1. TiNb2N3 [Cmcm, #63]: vdW-DF-C09 density of states within about 0.4 eV of the Fermi energy 0.380 states/eV per atom
2. Fe3Ni2 [R-3m]: WC average volume per atom 11.1 Å3/atom